Q: What does r2SCAN give for zeta-phase Ta4C3?
A: The density is 14.68 g/cm³, the energy above competing phases is -2 meV/atom, the cohesive energy is 8.52 eV/atom and the states at Fermi level is 0.20 per eV per atom.